DFT results

Calculations on an isolated pair of neutral Na and Ti atoms (lowest electronic state found, relative to the separate atoms) with scalar-relativistic r²SCAN (remark: not checked against measurements; r2SCAN's free Ti atom has a configuration that isn't the lowest in CCSD(T)) yield a potential energy of interaction with the atoms 0.7 Å apart of 190.8 eV, a potential energy of interaction with the atoms 0.8 Å apart of 125.8 eV, a potential energy of interaction with the atoms 0.9 Å apart of 86.40 eV, a potential energy of interaction with the atoms 1 Å apart of 59.05 eV, a potential energy of interaction with the atoms 1.1 Å apart of 39.50 eV and a potential energy of interaction with the atoms 1.2 Å apart of 26.25 eV.